Calculated properties

[r2SCAN+U] Pu2NaCs3Br9 [P-3m1, No. 164]: average Bader volume per Cs atom = 44.1 Å3, average Bader volume per Na atom = 9.2 Å3, average Bader volume per Pu atom = 22.6 Å3, average Bader volume per Br atom = 44.0 Å3
[r2SCAN+rVV10] RuPr3I3 [P2_1/m, No. 11]: average Bader volume per Pr atom = 23.5 Å3, average Bader volume per Ru atom = 32.9 Å3, average Bader volume per I atom = 47.4 Å3
[r2SCAN] Y3SnS6 [Cmc21]: average Bader volume per Y atom = 14.7 Å3, average Bader volume per Sn atom = 20.7 Å3, average Bader volume per S atom = 28.6 Å3
[r2SCAN+rVV10] RbCuPuS3 [Cmcm]: average Bader volume per Rb atom = 26.8 Å3, average Bader volume per Cu atom = 13.3 Å3, average Bader volume per Pu atom = 18.4 Å3, average Bader volume per S atom = 29.1 Å3